Formula & System & Functional & Remark & Transition-state interatomic distance of the Ga–C bond broken in the reaction [Å] & Lower bound on the TS imaginary frequency [cm^-1] \\
\hline
TiN(100) clean surface & reaction GaEt3 → GaEt2* + Et* (dissociative adsorption), 1.16 nm² supercell & r²SCAN+rVV10 & a structure isn't fully relaxed & 3.02 & 76 \\